Computed values

AgCuCdSiS4(110) surface (I-4) | r2SCAN+rVV10 | surface energy 0.72 J/m²
ZrTaN2 (P4/mmm) | DFT-LDA | bulk modulus 328 GPa